When Li on Ru's site in amorphous Ru50Ta50 (mean over sites) is calculated with RPBE on r2SCAN geometries (remark: the same calculation in r2SCAN missed its lab check; a learned potential made the glass; only 1 site gave a value; sites were chosen for an easy hop of the host's atom), the activation energy of the vacancy hop relative to Ru's own (barrier difference less binding) is -0.52 eV.

We ran r2SCAN+rVV10 on the wurtzite phase of bulk Al0.67Sc0.33N (ordered alloy with zigzag chains of the rarer cation, at +1% biaxial strain in its (0001) plane) (remark: not checked against measurements) and found that its edge a of its 12-atom cell is 5.693 Å, its edge b of its 12-atom cell is 5.714 Å and its edge c of its 12-atom cell is 4.899 Å.